{"compound": "LaY2Co6", "space_group": "P6/mmm", "method": "r2SCAN meta-GGA", "remark": "metallic, and in good metals electrons carry most of the heat", "bulk over shear modulus": 2.23, "longitudinal sound speed [km/s]": 4.82, "transverse sound speed [km/s]": 2.55, "mean sound speed [km/s]": 2.85, "Debye temperature [K]": 322, "minimum lattice thermal conductivity [W/(m K)]": 0.80}
{"compound": "KMnCl3·2H2O", "space_group": "P-1", "method": "r²SCAN+U", "elastic constant (C24) [GPa]": 0.3, "elastic constant (C25) [GPa]": 1.4, "elastic constant (C26) [GPa]": 1.2, "elastic constant (C34) [GPa]": 1.7, "elastic constant (C35) [GPa]": 1.7, "elastic constant (C36) [GPa]": 3.0}
{"compound": "CoSb2S2O4F12", "space_group": "P-1", "method": "r²SCAN+U+rVV10", "sizes of spin moments (with spin-orbit coupling, Co) [μB]": 2.64, "net spin moment (with spin-orbit coupling) [μB per formula unit]": 3.00}
{"compound": "BaIrZnGa2", "space_group": "P4/mmm", "system": "193Ir Mössbauer spectrum", "method": "r2SCAN meta-GGA", "isomer shift against Ir metal (Ir) [mm/s]": 0.30}
{"compound": "TlAg3HfS4", "space_group": "P-43m", "method": "r²SCAN+rVV10", "field gradient Vzz (Tl) [×10²¹ V/m²]": 0.00, "field gradient Vzz (Ag) [×10²¹ V/m²]": -3.60, "field gradient's asymmetry (Ag)": 0.00, "field gradient Vzz (Hf) [×10²¹ V/m²]": 0.00, "field gradient Vzz (S) [×10²¹ V/m²]": -4.36, "field gradient's asymmetry (S)": 0.00}
{"compound": "RbK2AgBr4", "space_group": "Cmcm", "method": "r²SCAN+rVV10", "formation energy [eV per atom]": -1.57}
{"compound": "Na2TlSbS4", "space_group": "P-421c", "method": "r²SCAN+rVV10", "distance to the next valence band [eV]": 0.00}
{"compound": "Y3Ag2Zn4", "space_group": "C2/m", "method": "r2SCAN meta-GGA", "states at the Fermi level [per eV per atom]": 0.70}
{"compound": "YSc5Zn6", "space_group": "Immm", "method": "r2SCAN meta-GGA", "formation energy [eV per atom]": -0.39}
{"compound": "C6H12F6O8S4Sr", "space_group": "C2/c", "method": "r²SCAN+rVV10 shifted to the HSE06 gap", "onset of direct absorption at 1 per μm [eV]": 6.96, "theoretical onset above band gap [eV]": 0.05, "onset of direct absorption at 10 per μm [eV]": 7.00, "direct absorption at 589 nm [per μm]": 0.00, "efficiency of an ideal solar cell 0.5 μm thick by direct absorption [%]": 0.0}
{"compound": "AgRhSnS3", "space_group": "Cmcm", "method": "r2SCAN meta-GGA", "states at Fermi level with spin-orbit coupling [per eV per atom]": 0.16}
{"compound": "TaNb12Pd3", "space_group": "Pmmm", "method": "r2SCAN meta-GGA", "width of hyperbolic range [eV]": 0.00, "mean interband ε2 from 800 to 2500 nm": 76}
{"compound": "SrNi6Zn6", "space_group": "Immm", "method": "r2SCAN meta-GGA", "electrons per atom (filled shells, Ni 3d)": 9.0, "band centre from the Fermi level (filled shells, Ni 3d) [eV]": -1.63, "electrons per atom (filled shells, Zn 3d)": 10, "band centre from the Fermi level (filled shells, Zn 3d) [eV]": -7.39}
{"compound": "Sc3Zr2N4", "space_group": "C2/m", "method": "r2SCAN meta-GGA", "reflectance (450 nm) [%]": 36, "reflectance (550 nm) [%]": 47, "reflectance (633 nm) [%]": 48, "reflectance (650 nm) [%]": 49}
{"compound": "CrMnRu", "space_group": "Imma", "method": "r2SCAN meta-GGA", "absorption of a small sphere in water (400 to 700 nm) [μm²/μm³]": 8.2, "absorption of a small sphere in water (700 to 1350 nm) [μm²/μm³]": 2.6}
{"compound": "CaLaRh", "space_group": "P3m1", "method": "r²SCAN+rVV10", "field gradient Vzz (Ca) [×10²¹ V/m²]": 0.11, "field gradient's asymmetry (Ca)": 0.00, "quadrupole coupling size (Ca) [MHz]": 0.112, "highest NQR line (Ca) [MHz]": 0.024, "field gradient Vzz (La) [×10²¹ V/m²]": -0.38, "field gradient's asymmetry (La)": 0.00}
{"compound": "Na2BaUF8", "space_group": "P1", "method": "r²SCAN+U", "mean Bader charge (Na) [e]": 0.91, "mean Bader charge (Ba) [e]": 1.73, "mean Bader charge (U) [e]": 2.91, "mean Bader charge (F) [e]": -0.81}
{"compound": "Y6Ag5In", "space_group": "Cmmm", "method": "r2SCAN meta-GGA", "interband ε2 (3 eV)": 7.3, "interband ε2 (5 eV)": 4.4}
{"compound": "CsLa2CuS4", "space_group": "Cmcm", "method": "r²SCAN+rVV10", "formation energy [eV per atom]": -1.97}
{"compound": "La2FeCuN", "space_group": "P4/mmm", "method": "r2SCAN meta-GGA", "states at the Fermi level [per eV per atom]": 0.68}
{"compound": "CuMg14ZnO16", "space_group": "P4/mmm", "method": "r²SCAN shifted to the HSE06 gap", "onset of direct absorption at 1 per μm [eV]": 3.14, "theoretical onset above band gap [eV]": 0.08, "onset of direct absorption at 10 per μm [eV]": 3.14, "direct absorption at 589 nm [per μm]": 0.00, "efficiency of an ideal solar cell 0.5 μm thick by direct absorption [%]": 1.7}
{"compound": "BiScS2", "space_group": "P1", "method": "r²SCAN+rVV10", "electron mass (at 13° from a) [m_e]": 0.30, "electron mass (at 14° from the normal to the ac plane) [m_e]": 0.55, "electron mass (at 7° from the normal to the ab plane) [m_e]": 1.7}
{"compound": "RbBF4", "space_group": "Cmcm", "method": "r2SCAN meta-GGA", "nearest neighbours (B–F) [Å]": 1.40, "nearest neighbours (Rb–F) [Å]": 2.83}
{"compound": "EuMgCdAs2", "space_group": "P3m1", "method": "r2SCAN meta-GGA", "permittivity at 633 nm (ε1)": 11, "permittivity at 633 nm (ε2)": 3.0}
{"compound": "FeIr2", "space_group": "P-3m1", "method": "r2SCAN meta-GGA", "nearest neighbours (Fe–Ir) [Å]": 2.60}
{"compound": "Ni7IrPt4", "space_group": "P-3m1", "method": "r2SCAN meta-GGA", "sizes of spin moments (with spin-orbit coupling, Pt) [μB]": 0.18}
{"compound": "La4GaSn3", "space_group": "Pmm2", "method": "r2SCAN meta-GGA", "remark": "metallic, and in good metals electrons carry most of the heat", "bulk over shear modulus": 1.81, "longitudinal sound speed [km/s]": 3.94, "transverse sound speed [km/s]": 2.22, "mean sound speed [km/s]": 2.47, "Debye temperature [K]": 233, "minimum lattice thermal conductivity [W/(m K)]": 0.47}
{"compound": "LaPtAl4", "space_group": "Cmcm", "method": "r2SCAN meta-GGA", "field gradient Vzz (La) [×10²¹ V/m²]": 8.80, "field gradient's asymmetry (La)": 0.41, "quadrupole coupling size (La) [MHz]": 43.8, "highest NQR line (La) [MHz]": 9.24}
{"compound": "YNiIr2Si2", "space_group": "Imma", "method": "r2SCAN meta-GGA", "formation energy [eV per atom]": -0.97}
{"compound": "CeCuSe2", "space_group": "P21/c", "method": "r2SCAN meta-GGA", "mean Bader basin volume (Ce) [Å³]": 20.6, "mean Bader basin volume (Cu) [Å³]": 14.2, "mean Bader basin volume (Se) [Å³]": 28.3}
{"compound": "Mg4IrBi", "space_group": "C2/c", "method": "r2SCAN meta-GGA", "formation energy [eV per atom]": -0.27}
{"compound": "Ba2Au2Bi3", "space_group": "C2/m", "method": "r²SCAN+rVV10", "width of hyperbolic range [eV]": 0.00, "mean interband ε2 from 800 to 2500 nm": 32}